{"compound": "Ru5Ir", "space_group": "Cmmm", "method": "PBEsol", "volume [Å³ per atom]": 13.5}